Simulation summary

* FeCo3 (Cmmm), +2.25% uniaxial strain along [001]: DFT-PBE net moment 1.85 μB per atom
* AuMn2TiO4 (Pmmm): DFT-r2SCAN net moment 1.17 μB per atom
* KNaNiF₄ (I4mm, no. 107): PBE+U net moment 0.29 μB per atom
* AuFe (R3̄m, no. 166): DFT-PBE net moment 1.45 μB per atom
* TiF3, sheet, +2% biaxial strain in its plane: HSEsol net moment 0.25 μB per atom
* FeCo7 (P4/mmm), -1% uniaxial strain along [100]: DFT-PBE net moment 1.73 μB per atom
* cubic Mo₄GaSe₈, +1% biaxial strain in the (111) plane, other dimensions held: DFT-PBEsol (remark: doubtful: the cells may differ in a second way, such as a distortion that only some of them made, so their differences needn't come from the stated change) net moment 0.07 μB per atom
* SmSbTe (P4/nmm, no. 129): WC net moment 1.78 μB per atom
* PbFe₂SnO₆ (P4/mmm, no. 123): DFT (LDA) net moment 0.46 μB per atom
* TiVO₄ (P2₁/c, no. 14), -0.5% biaxial strain in the (001) plane: TPSS net moment 0.17 μB per atom
* CoAg (P3m1, no. 156), -1.5% biaxial strain in the (0001) plane: DFT-r2SCAN net moment 0.90 μB per atom
* CrMn₆SbO₁₂ (C2/m, no. 12): PBE+U net moment 1.35 μB per atom
* CrS (P6₃/mmc, no. 194): revTPSS net moment 0.00 μB per atom
* GdPtPdAs₂ (P4/nmm, no. 129): PBE+U net moment 0.00 μB per atom
* CoNi₃B₂ (Fmm2, no. 42), +2% uniaxial strain along [001]: DFT-PBEsol net moment 0.10 μB per atom
* K₂MgCrF₆ (I4/mmm, no. 139), at 10 GPa: PBE0 net moment 0.40 μB per atom
* MnPtNi6 (P4/mmm): revPBE net moment 0.98 μB per atom
* ZnNi₂O₄ (Imma, no. 74): DFT-PBE net moment 0.11 μB per atom
* CdMnSe₂ (Cm, no. 8), +0.8% biaxial strain in the (010) plane: DFT-PBEsol net moment 0.00 μB per atom
* CuClBr, nanosheet: DFT-HSE06 net moment 0.33 μB per atom
* RuCoNi₃Al₅ (Amm2, no. 38): r2SCAN+rVV10 net moment 0.15 μB per atom
* ordered MnSe₀.₅Te₀.₅ (R3̄m, no. 166): DFT-PBE net moment 0.00 μB per atom
* CuMnO2 (P-1), at 3 GPa: r2SCANh net moment 0.00 μB per atom
* Cu₂FeSnSe₄ (Fmm2, no. 42), -1.6% biaxial strain in the (100) plane: DFT-PBEsol net moment 0.00 μB per atom